{"formula": "TiBiFe₂O₆", "sg": "#146", "xc": "revPBE", "remark": "not the ground state; doubtful", "electronic density of states near the Fermi level (within about 0.4 eV) [states/eV per atom]": 0.432, "spin polarisation near the Fermi level [%]": -91.72}
{"formula": "Nb₂CP MAX phase", "case": "point defect N_{C}, 1 in 8", "xc": "DFT (PBEsol)", "electronic density of states near the Fermi level (within about 0.4 eV) [states/eV per atom]": 0.357}
{"formula": "WMoC2", "sg": "P-3m1", "xc": "DFT (PBE)", "electronic density of states near the Fermi level (within about 0.4 eV) [states/eV per atom]": 0.324}
{"formula": "Ge₂SbGaTe₅", "sg": "#156", "case": "point defect Pb_{Sb}, 1 in 4", "xc": "optB88-vdW", "electronic density of states near the Fermi level (within about 0.4 eV) [states/eV per atom]": 0.331}
{"formula": "ScRu2", "sg": "P63/mmc", "case": "neutral Ru vacancy (site 1 of 2), 36-atom cell", "xc": "r2SCAN meta-GGA", "electronic density of states near the Fermi level (within about 0.4 eV) [states/eV per atom]": 0.967}
{"formula": "CaGaGe", "sg": "#194", "case": "neutral point defect V_{Ge}, 36-atom cell", "xc": "DFT (PBEsol)", "electronic density of states near the Fermi level (within about 0.4 eV) [states/eV per atom]": 0.273}
{"formula": "TaTi₂Si₃C₆", "sg": "#156", "case": "point defect N_{C} (site 5 of 6), 16.7% N", "xc": "r2SCAN meta-GGA", "remark": "doubtful", "electronic density of states near the Fermi level (within about 0.4 eV) [states/eV per atom]": 0.170}
{"formula": "Cr3PtSe8", "case": "sheet", "xc": "DFT (PBE)", "electronic density of states near the Fermi level (within about 0.4 eV) [states/eV per atom]": 0.595, "spin polarisation near the Fermi level [%]": 66.69, "maximum local spin moment [μB]": 2.453}
{"formula": "SnGeSi", "sg": "#156", "case": "neutral point defect V_{Sn} (next to 4 Ge), 24-atom cell", "xc": "WC", "electronic density of states near the Fermi level (within about 0.4 eV) [states/eV per atom]": 0.302}
{"formula": "cubic PdSe₂", "case": "point defect Sb_{Se}, 6.25% Sb", "xc": "rev-vdW-DF2", "electronic density of states near the Fermi level (within about 0.4 eV) [states/eV per atom]": 0.560}
{"formula": "δ-MoN", "sg": "#186", "case": "neutral point defect Nᵢ, 32-atom cell", "xc": "DFT (PBEsol)", "electronic density of states near the Fermi level (within about 0.4 eV) [states/eV per atom]": 0.420}
{"formula": "ordered Ta₀.₅Nb₀.₅C", "sg": "#166", "case": "neutral point defect Hᵢ, 28-atom cell", "xc": "r2SCAN meta-GGA", "electronic density of states near the Fermi level (within about 0.4 eV) [states/eV per atom]": 0.297}